DFT results

TaCu (space group P4/nmm), (001) surface, 15.1 Å film | AM05 (remark: doubtful: it includes the strain energy of another functional's geometry) | E_surf: 3.64 J/m²
FrK2H3 (space group P-3m1, trigonal), (11-20) surface, 6.2 Å thick | r²SCAN | E_surf: 0.27 J/m²
Zr2TaMoC4 (space group R3m, rhombohedral), (11-20) surface, 8.0 Å thick | r²SCAN+SOC (remark: doubtful: it includes the strain energy of another functional's geometry) | E_surf: 2.99 J/m²
TaRh (space group P4/mmm, tetragonal), (101) surface, 4.6 Å thick | GGA-PBEsol | E_surf: 2.40 J/m²
MoPt5Cu4 (space group P4/mmm, tetragonal), (110) surface, 5.8 Å thick | vdW-DF2 (remark: doubtful: it includes the strain energy of another functional's geometry) | E_surf: 1.32 J/m²
Cs2AuBr7 (space group I4/mmm), (100) surface, 11.9 Å film | r²SCAN | E_surf: 0.10 J/m²
PdAu2Sn2 (space group C2/c), (001) surface, 13.1 Å film | HSE (remark: doubtful: it includes the strain energy of another functional's geometry) | E_surf: 0.81 J/m²
RhPt2B (space group Pmmn, orthorhombic), (100) surface, 5.6 Å thick | SG4 (remark: doubtful: it includes the strain energy of another functional's geometry) | E_surf: 2.13 J/m²
Pt3CuAl6 (space group P3m1, trigonal), (11-20) surface, 4.2 Å thick | r²SCAN | E_surf: 1.50 J/m²
Y4RuCu2Zn (space group R-3m), (11-20) surface, 4.9 Å film | GGA-PBEsol | E_surf: 1.13 J/m²
Rb2NaIrBr6 (space group P-3m1, trigonal), (10-10) surface, 12.7 Å thick | PET-OMAD-S (machine-learned potential) | E_surf: 0.08 J/m²
InGa2P2Sb (space group Imm2, orthorhombic), (010) surface, 4.1 Å thick | LDA (remark: doubtful: it includes the strain energy of another functional's geometry) | E_surf: 0.61 J/m²
Cu4Al (space group P-3m1), (10-11) surface, 9.0 Å film | LDA (remark: doubtful: it includes the strain energy of another functional's geometry) | E_surf: 1.59 J/m²
PbCdOCl2 (space group P21/c), (010) surface, 18.1 Å film | r²SCAN+rVV10 | E_surf: 0.35 J/m²
Sc3RhCo2Ge3 (space group Amm2, orthorhombic), (010) surface, 16.6 Å thick | HSE (remark: doubtful: it includes the strain energy of another functional's geometry) | E_surf: 2.20 J/m²
Cd3Zn2SeTe4 (space group R3m, rhombohedral), (11-20) surface, 8.8 Å thick | GGA-PBEsol | E_surf: 0.27 J/m²